Crystal; Space group; Theory; Remark; Energy of mixing from Bi2O3 and Sb2O3 in the Pccn structure [meV/atom]
BiSb₃O₆; Pc, no. 7; HSE; doubtful: it includes the strain energy of another functional's geometry; -6.343